Within LAK on r²SCAN geometries, an In atom (bonded to 5 O at 2.02 to 2.26 Å) in reduced-density amorphous InGaZnO₄ (ρ = 5.24 g cm⁻³) (defect-free, quenched sample 6) (remark: such values missed their lab check, which had only other elements; a learned potential made the glass) is found to have a ¹¹⁵In quadrupole coupling C_Q (eQV_zz/h) of -348 MHz.